Simulation summary

Task: estimate the hybrid DFT (HSE06) result for L12 ZrRh$_{3}$.
Answer: frequency of the lowest Γ-point optical mode (negative values denote imaginary frequencies) 163.4 cm⁻¹